Simulation summary

Formula; System; Functional; Remark; Result
Si(111) with a full monolayer of H in on-top sites; "band of the antisymmetric deformation of CH3 bonded to N (the higher in wavenumber of 2 such; 3 modes per cell) at the reacting site after the step Si-H* + Hf(NEtMe)4 → Si-Hf(NEtMe)3* + HNEtMe, simulation cell of 1.2 nm²"; rev-vdW-DF2; "not checked against measurements; the product may have lower forms"; infrared intensity I⊥ (per cell, field perpendicular to the surface plane) 14 km/mol
α-Al2O3(0001) (hydroxylated, bridging OH: 15.3 nm⁻²); band of the Al-O stretch of OH bonded to two Al (3 modes per cell) at the reacting site after the step O-H* + Hf(MeCp)2Me(OMe) → O-Hf(MeCp)2(OMe)* + CH4, simulation cell of 1.4 nm²; rev-vdW-DF2; "not checked against measurements; the product may have lower forms"; infrared intensity I⊥ (per cell, field perpendicular to the surface plane) 130 km/mol
amorphous SiO2 with a surface OH density of 4.1 nm⁻²; "band of the bend of OH bonded to Si (mixed with the Si-O stretch of OH bonded to Si; motion of the slab's own bonds; the 4th highest in wavenumber of 4 such; 3 modes per cell), simulation cell of 1.5 nm²"; rev-vdW-DF2; "not checked against measurements; one small patch, and a learned potential made the glass; less sure, as it couples to atoms that were held"; infrared intensity I⊥ (per cell, field perpendicular to the surface plane) 120 km/mol
adsorbate-free Ru(0001); band of the bend of OH bonded to three Ru (2 modes per cell) at the reacting site after the step H2O → OH* + H* (H2O dissociates at a bond to H), simulation cell of 1.0 nm²; r2SCAN+rVV10; "not checked against measurements; the product may have lower forms"; infrared intensity I⊥ (per cell, field perpendicular to the surface plane) 0.0 km/mol
otherwise H-covered Ge(001)-2×1, with its top layer of Si; "band of the bend of SiH bonded to two Ge (mixed with the bend of H bonded to two Si; the lower in wavenumber of 2 such; one mode per cell) at the reacting site after the step Cl* + H* → HCl(g) (with both atoms from the first of two neighbouring top atoms that aren't dimerised (SiH-Cl and SiH-H); each site atom also has an outer H), 2.6 nm² cell"; PBEsol; "not checked against measurements; the product may have lower forms; rough, from few k-points"; in-plane IR intensity per cell (x + y) 160 km/mol
cubic (zinc-blende) ZnS(110) with H2S adsorbed two-thirds molecularly and one-third dissociatively as SH and H, at one molecule per surface Zn site; "band of the S-H stretch of SH2 bonded to Zn (the 5th highest in wavenumber of 6 such; one mode per cell), simulation cell of 1.2 nm²"; PBEsol; not checked against measurements; infrared intensity I⊥ (per cell, field perpendicular to the surface plane) 37 km/mol
AlN(0001) with Al on-top site coverages θ(NH2) = 0.75 and θ(NH3) = 0.25; "band of the Al-N stretch of NH2 bonded to Al (mixed with the motion of the slab's own bonds; the higher in wavenumber of 2 such; one mode per cell), simulation cell of 1.0 nm²"; PBEsol; "not checked against measurements; the slab has an unscreened polarization field; less sure, as it couples to atoms that were held"; infrared intensity I⊥ (per cell, field perpendicular to the surface plane) 200 km/mol
hydroxylated monoclinic HfO2(-111), with 2.3 terminal OH and 2.3 bridging OH per nm²; "band of the rock of CH3 bonded to Si (the higher in wavenumber of 2 such; 3 modes per cell) at the reacting site after the step O-H* + SiMe2(NMe2)2 → O-SiMe2(NMe2)* + HNMe2, 1.3 nm² cell"; rev-vdW-DF2; "not checked against measurements; the product may have lower forms"; infrared intensity I⊥ (per cell, field perpendicular to the surface plane) 38 km/mol
(0001) face of beta-Si3N4 carrying 6.0 NH2 sites and 6.0 NH sites per nm²; "band of the C-H stretch of CH3 bonded to N (the 3rd highest in wavenumber of 4 such; one mode per cell) at the reacting site after the step N-H* + Hf(NEtMe)4 → N-Hf(NEtMe)3* + HNEtMe, simulation cell of 1.5 nm²"; PBEsol; "not checked against measurements; the product may have lower forms; rough, from few k-points"; in-plane IR intensity per cell (x + y) 8.0 km/mol
adsorbate-free Cu(111); "band of the bend of NH bonded to C and two Cu (the 2nd highest in wavenumber of 4 such; one mode per cell) at the reacting site after the step aniline → NHPh* + H* (aniline dissociates at a bond to H), simulation cell of 0.9 nm²"; rev-vdW-DF2; "not checked against measurements; the product may have lower forms"; infrared intensity I⊥ (per cell, field perpendicular to the surface plane) 6.4 km/mol